Computed values

Crystal; Case; Theory; Remark; Log10 of the uptake rate on Mo(110) over that on InGaZnO4 (250 °C); Log10 of the uptake rate on Mo(110) over that on InGaZnO4 (350 °C)
clean Mo(110) vs. amorphous InGaZnO₄ with 6.9 OH/nm²; initial uptake of bis(ethylbenzene)molybdenum with no inhibitor, P_prec = 10 Pa; transition-state theory on r2SCAN+rVV10 (no better than guessing on published processes); "this method missed its lab check on sticking probabilities; first steps on ideal surfaces, not a film's selectivity; one patch of a glass that a learned potential made; the slab has a lower form; this approach missed its lab check on selectivity; uptake on InGaZnO4 may be too low; uptake on Mo(110) may be too high"; 7.5; 7.0